Simulation summary

Cs3BiO4 in Imm2
functional: GGA-PBEsol
remark: doubtful
mh* (harmonic average over directions): 3.788 m_0

Ga2SiSe in Aem2
functional: MS2
mh* (harmonic average over directions): 0.328 m_0

Zn5S2SeTe2 in Cm
functional: GGA-PBEsol
remark: doubtful
mh* (harmonic average over directions): 0.405 m_0

RaP2O6 in P-31m
functional: r²SCAN
remark: doubtful
mh* (harmonic average over directions): 2.819 m_0

Cs4RbCuSb2 in R-3m, +1% [1-100] uniaxial strain
functional: HSE06
remark: doubtful
mh* (harmonic average over directions): 0.932 m_0

tetragonal SrSnO3 in I4/mcm, +1.5% isotropic strain within the (001) plane
functional: GGA-PBEsol
remark: doubtful
mh* (harmonic average over directions): 1.819 m_0

AlGaPbBr6 in R3, +0.5% [11-20] uniaxial strain
functional: rev-vdW-DF2
mh* (harmonic average over directions): 1.218 m_0
strain energy: 0.009 meV/atom
axial stress under uniaxial loading (tensile positive): 0.073 GPa

C16H10ZnN4O2 in P-1, at 3 GPa
functional: LAK
mh* (harmonic average over directions): 1.736 m_0

Mg2PbZnSe4 in Pm
functional: GGA-PBEsol
remark: doubtful
mh* (harmonic average over directions): 0.424 m_0

C6H8B2O4 in P-1, (010) biaxial strain, ε∥ = +2.4%, ε⊥ = 0
functional: N12-SX
remark: doubtful
mh* (harmonic average over directions): 1.764 m_0

Hf3PtSe8 in P-1, P-1 configuration
functional: BEEF-vdW
remark: doubtful: the gap is so narrow that the bands may be inverted
mh* (harmonic average over directions): 0.288 m_0

V2WO8 in Cmm2, +1% biaxial strain in the (001) plane
functional: GGA-PBEsol
mh* (harmonic average over directions): 1.911 m_0
strain energy: 3.000 meV/atom
⟨σ∥⟩ (tension positive): 4.037 GPa